Crystal	Case	Method	Remark	⁶⁷Zn NQCC (C_Q) [MHz]	Asymmetry parameter η of the electric field gradient tensor
amorphous InGaZnO4 of low density (5.24 g/cm³)	Zn atom (bonded to 4 O; 3.52 Å from the defect) at interstitial H (charge -1; as H on metal; nearest metals In at 1.9 Å, In at 2.1 Å, Ga at 3.1 Å, Ga at 3.1 Å and Zn at 3.4 Å)	r²SCAN	such values missed their lab check; a learned potential made the glass; usually not the lowest form at this charge	21.0	0.42